Simulation summary

| formula | system | functional | remark | result |
|---|---|---|---|---|
| freestanding ZrO2 membrane with (100) faces and 6 cation layers, derived from the polar oIII polymorph (Pca2_1) | polar axis along c, 2 HF adsorbed on each surface per 26 Å² cell | PBEsol on r2SCAN+rVV10 geometries | not checked against measurements | surface energy γ (mean of both faces, relative to the crystal and free HF at 0 K) -0.80 J/m2; energy measured from the monoclinic (P21/c) bulk and a reservoir of free HF at 0 K -162.7 meV per cation; E_rel of the parent crystal (reference: bulk monoclinic P21/c) 52.3 meV per cation; integral adsorption energy per HF, starting from the uncovered film (negative for exothermic uptake) -1.815 eV |
| freestanding (-111)-oriented monoclinic HfO2 (P21/c) thin film with a thickness of 2 cation layers | 4 O removed per 44 Å² of each surface, with 2 F added in place of each | r2SCAN on r2SCAN+rVV10 geometries | not checked against measurements; it may have no barrier to the lower form; only metastable | surface energy γ (mean of both faces, relative to the crystal and free HF and H2O at 0 K) -1.05 J/m2; E_rel w.r.t. bulk monoclinic P21/c, HF(g) and H2O(g) at 0 K -714.2 meV per cation; E_sub per substitution of 2 F for one O on the pristine slab, using HF and producing H2O (negative when energetically favoured) -1.550 eV; absolute difference in E_vac between the top and bottom surfaces 0.00 eV |
| freestanding (111)-oriented monoclinic Hf0.5Zr0.5O2 (P21/c) thin film with a thickness of 5 cation layers | alternating Hf and Zr planes, 1 H2O adsorbed per 49 Å² cell on each surface | one-shot HSE06 on r2SCAN+rVV10 orbitals and geometries | the same calculation in r2SCAN+rVV10 missed its lab check | surface energy γ (mean of both faces, relative to the crystal and free H2O at 0 K) 0.81 J/m2; integral adsorption energy per H2O, starting from the uncovered film (negative for exothermic uptake) -1.492 eV |